Crystal; Space group; Case; Functional; Remark; Calculated electronic band gap [eV]; experimental value
(110)-oriented Ir2ZnGa surface; P4/mmm; 12.7 Å film; vdW-DF-C09; -; 0.0; -
Hf3Cu; P4/mmm; -; WC; -; 0.0; -
Mn3Pd7; C2/m; -; hybrid DFT (HSE06); not the ground state; 0.0; -
Mg2SeI2; P-3m1; sheet, 2 layers; HISS+SOC; -; 3.5; -
MnPd3Ga2; P4/mmm; (110) surface, 4.4 Å film; DFT-PBEsol; -; 0.0; -
Ir3Rh3Pt; R-3; (10-11) surface, 11.2 Å film; hybrid DFT (HSE06); -; 0.0; -
tellurium dioxide; Pmc21; -; HSE06+D3; -; 4.4; TeO2 (amorphous): optical gap 3.79 eV (bulk glass)
HfZrPd12In2; I4/mmm; -; hybrid DFT (HSE06); -; 0.0; -
CoCuAl2; Cmme; -; HSE12s; -; 0.0; -
Ti3CuAl2; P2/m; (001) surface, 6.8 Å film; rev-vdW-DF2; -; 0.0; -
Ta3Mo; Imma; -; hybrid DFT (HSE06); -; 0.0; -
(110)-oriented LaAu2 surface; Imma; 3.9 Å film; hybrid DFT (HSE06); -; 0.0; -